Lu$_3$CuO$_6$ (P$\bar{1}$), uniaxial strain ∥ [010]: +3% by PBEsol+DMFT => largest screened d-shell local moment in the paramagnetic phase 0.019 μ_B, maximum equal-time d-shell moment 0.811 μ_B
TiV$_2$C$_2$ (Immm) by PBEsol+DMFT => largest screened d-shell local moment in the paramagnetic phase 0.093 μ_B, maximum equal-time d-shell moment 1.752 μ_B, quasiparticle mass enhancement 1.179
VMo$_2$PtS$_8$ (P2/m), constrained to the VMo$_2$PtSe$_8$ lattice by PBEsol+DMFT => largest screened d-shell local moment in the paramagnetic phase 1.069 μ_B, maximum equal-time d-shell moment 1.947 μ_B, quasiparticle mass enhancement 1.823
FeAlGe (P4$_2$/mmc) by PBEsol+DMFT => largest screened d-shell local moment in the paramagnetic phase 0.262 μ_B, maximum equal-time d-shell moment 1.670 μ_B, quasiparticle mass enhancement 1.314
YPd6Sb (P4/mmm) by PBEsol+DMFT => largest screened d-shell local moment in the paramagnetic phase 0.021 μ_B, maximum equal-time d-shell moment 0.682 μ_B, quasiparticle mass enhancement 1.026
FeN (I4/mmm) by PBEsol+DMFT => largest screened d-shell local moment in the paramagnetic phase 1.972 μ_B, maximum equal-time d-shell moment 2.516 μ_B, quasiparticle mass enhancement 4.194
BaVSbO$_6$ (P312), constrained to the BaTaSbO$_6$ lattice by PBEsol+DMFT => largest screened d-shell local moment in the paramagnetic phase 0.000 μ_B, maximum equal-time d-shell moment 1.433 μ_B
Fe$_3$GaSn$_2$ (P6/mmm) by PBEsol+DMFT (remark: not the ground state) => largest screened d-shell local moment in the paramagnetic phase 1.481 μ_B, maximum equal-time d-shell moment 2.143 μ_B, quasiparticle mass enhancement 3.808